* hexagonal Sr3FeN3 in P63/m: PW91 (remark: not the ground state) magnetic moment 0.30 μB per atom
* Te2SO9 in Cmmm, at 4 GPa: PBE volume 13.1 Å³ per atom
* InB6P2Sb5 in R3m: MACE-MPA-0 (machine-learned potential) bulk modulus 50 GPa
* Sb3GaPAs3 in Pmm2: PET-OMAD-S (machine-learned potential) shear modulus (Hill average) 26.76 GPa, Young's modulus (Hill average) 67.63 GPa
* AlBN2 in P3m1, -1.5% biaxial strain in the (0001) plane: PBEsol (remark: without LO-TO splitting) highest zone-center phonon 1024 cm⁻¹
* Cs2AgInCl6 double perovskite, -1% strain applied along the [111] axis: PBEsol energy relative to the unstrained cell 0.309 meV/atom, uniaxial stress, positive in tension -0.307 GPa
* Ba2RuNbO6 in P4/mmm: PW91 (remark: doubtful) spin polarisation near the Fermi level -42.24 %
* ScSbO3 in R-3: r2SCAN density 5.209 g/cm³, mean distance to the nearest neighbour 2.058 Å, lattice constant a 5.753 Å, lattice constant c 14.33 Å, mean distance from the Sc site to its 6 nearest neighbours 2.156 Å